Computed values

1. Si<sub>0.5</sub>Ge<sub>0.5</sub>(100)-(2×1) with two H per dimer, one on each atom, compared with amorphous HfO<sub>2</sub> at 6.7 OH per nm², initial uptake of MoO2Cl2 with no inhibitor, P<sub>prec</sub> = 10 Pa: transition-state theory on r²SCAN+rVV10 (no better than guessing on published processes) (remark: this method missed its lab check on sticking probabilities; first steps on ideal surfaces, not a film's selectivity; one patch of a glass that a learned potential made; the limits are for a further step that takes 1 s or no time; this approach missed its lab check on selectivity) lower limit of the log10 uptake rate ratio (H-terminated SiGe to HfO<sub>2</sub>) at 250 °C -9.8, lower limit of the log10 uptake rate ratio (H-terminated SiGe to HfO<sub>2</sub>) at 400 °C -9.1, lower limit of the log10 uptake rate ratio (H-terminated SiGe to HfO<sub>2</sub>) at 550 °C -8.1, log10 uptake rate ratio (H-terminated SiGe over HfO<sub>2</sub>, 250 °C, upper bound) -7.1, log10 uptake rate ratio (H-terminated SiGe over HfO<sub>2</sub>, 400 °C, upper bound) -6.5, log10 uptake rate ratio (H-terminated SiGe over HfO<sub>2</sub>, 550 °C, upper bound) -6.0